Calculated properties

Ir5Pt intermetallic (P4/mmm, #123) was studied in GAM, where its DOS near EF (about ±0.2 eV) equals 1.151 states/eV per atom.

Within r2SCAN meta-GGA, V2InC (P63/mmc) is found to have a DOS near EF (about ±0.2 eV) of 0.635 states/eV per atom.

TaNbVN3 (P3m1) (+1.5% biaxial strain in the (0001) plane, other dimensions held) was studied in DFT (PBEsol), where its DOS near EF (about ±0.2 eV) equals 0.144 states/eV per atom, its elastic strain energy equals 10.77 meV per atom and its average of the two in-plane principal stresses (tension taken as positive) equals 11.67 GPa.

Within DFT (PBEsol), In2Cu2Sn3 intermetallic (I4/mmm, #139) (at the lattice parameters of In2Au2Sn3) is found to have a DOS near EF (about ±0.2 eV) of 0.417 states/eV per atom.

Within optB86b-vdW, CrRh4NiGa2 (P4/mmm) is found to have a DOS near EF (about ±0.2 eV) of 0.998 states/eV per atom, an electron spin polarization in an energy window around EF of -22.37 % and a maximum spin magnetic moment on a single atom of 2.329 μ_B.

Within r2SCAN meta-GGA, CuAl2-type Cr2B is found to have a DOS near EF (about ±0.2 eV) of 0.746 states/eV per atom.

Within WC, orthorhombic PdSn (uniaxially strained by -0.8% along [010]) is found to have a DOS near EF (about ±0.2 eV) of 0.248 states/eV per atom.

PtAl3 intermetallic (P6_3/mmc, #194) was studied in DFT (PBEsol) (remark: doubtful), where its DOS near EF (about ±0.2 eV) equals 0.432 states/eV per atom.

TaNbMo2 intermetallic (Pmmm, #47) ((010) in-plane biaxial strain of -3%) was studied in WC, where its DOS near EF (about ±0.2 eV) equals 0.660 states/eV per atom and its mean Fermi speed equals 6.980 10⁵ m/s.

Within WC, Cu7Sn intermetallic (Fm-3m, #225) is found to have a DOS near EF (about ±0.2 eV) of 0.303 states/eV per atom.

Within BLYP, AuIn2SnBi intermetallic (P3m1, #156) ((0001) in-plane biaxial strain of +3%) is found to have a DOS near EF (about ±0.2 eV) of 0.446 states/eV per atom and an average of the two in-plane principal stresses (tension taken as positive) of 0.573 GPa.

Within DFT (PBEsol), Hg1 Pb2 Se1 Te2 (Imm2, #44) is found to have a DOS near EF (about ±0.2 eV) of 0.311 states/eV per atom.

Within DFT (PBEsol), Ir3Au2 intermetallic (R-3m, #166) is found to have a DOS near EF (about ±0.2 eV) of 1.012 states/eV per atom.

D03 Fe3Al ((111) in-plane biaxial strain of -1%) was studied in PBEsol+SOC, where its DOS near EF (about ±0.2 eV) equals 0.907 states/eV per atom, its maximum spin magnetic moment on a single atom equals 2.272 μ_B and its maximum magnitude of the site-projected orbital moment equals 0.057 μ_B. In experiments on unstrained Fe3Al (D03, Fm-3m), the ordered moment is 1.46 μB (for Fe, Fe1 site).

S2 Se2 Sn1 W1 (R3m, #160) (under 1.5 GPa) was studied in r2SCAN+D3(BJ), where its DOS near EF (about ±0.2 eV) equals 0.134 states/eV per atom.

Within HSE06 hybrid DFT, NbCo intermetallic (R-3m, #166) is found to have a DOS near EF (about ±0.2 eV) of 0.673 states/eV per atom, an electron spin polarization in an energy window around EF of 8.87 %, a maximum spin magnetic moment on a single atom of 1.942 μ_B and a structural energy difference relative to the Pmma form of -123.9 meV per atom.

Within DFT (PBEsol), Hf3Pb2 intermetallic (P4/mbm, #127) is found to have a DOS near EF (about ±0.2 eV) of 0.744 states/eV per atom, a polycrystalline shear modulus in the Voigt-Reuss-Hill approximation of 50.15 GPa, a Young's modulus E in the Hill approximation of 131.0 GPa, an elastic stiffness c11 of 161.3 GPa, an elastic stiffness c12 of 102.3 GPa and an elastic stiffness c13 of 83.80 GPa.

Within DFT (PBEsol), FeNi4Zn3 intermetallic (P4/mmm, #123) ((001) in-plane biaxial strain of +2%) is found to have a DOS near EF (about ±0.2 eV) of 0.537 states/eV per atom, an electron spin polarization in an energy window around EF of -37.31 %, a maximum spin magnetic moment on a single atom of 2.654 μ_B, an E_MCA (positive: easy axis, negative: easy plane) of 0.002 meV per atom, a magnetocrystalline anisotropy energy per unit volume (positive values favor an easy axis) of 0.025 MJ/m³ and an element-resolved orbital moment for the most magnetic element of 0.063 μ_B.

Within DFT (PBEsol), Ti5Pb intermetallic (Cmmm, #65) is found to have a DOS near EF (about ±0.2 eV) of 1.265 states/eV per atom, a polycrystalline shear modulus in the Voigt-Reuss-Hill approximation of 48.53 GPa, a Young's modulus E in the Hill approximation of 127.5 GPa, a Poisson's ratio (Hill) of 0.314, a longitudinal wave speed cL in a polycrystal of 5.054 km/s and a shear sound speed (polycrystalline) of 2.634 km/s.

Within DFT (PBEsol), C1 Pb2 Si1 (R3m, #160) (under 1 GPa) is found to have a DOS near EF (about ±0.2 eV) of 0.304 states/eV per atom.

Within DFT (PBEsol), TaRh2 (Immm) is found to have a DOS near EF (about ±0.2 eV) of 1.056 states/eV per atom and a mean Fermi speed of 3.202 10⁵ m/s.

Within DFT (PBEsol), Ti2Sn (P63/mmc) (-1.2% biaxial strain in the (10-10) plane) is found to have a DOS near EF (about ±0.2 eV) of 0.590 states/eV per atom, an elastic strain energy of 3.947 meV per atom and an average of the two in-plane principal stresses (tension taken as positive) of -3.006 GPa.

La3Li2Sn2 intermetallic (Immm, #71) ((001) in-plane biaxial strain of -2.4%) was studied in r2SCAN meta-GGA, where its DOS near EF (about ±0.2 eV) equals 0.923 states/eV per atom, its elastic strain energy equals 8.685 meV per atom and its average of the two in-plane principal stresses (tension taken as positive) equals -1.794 GPa.

Sc4CoAg2Ga intermetallic (R-3m, #166) (at the lattice parameters of Sc4CoCu2Ga) was studied in r2SCAN+rVV10, where its DOS near EF (about ±0.2 eV) equals 0.590 states/eV per atom.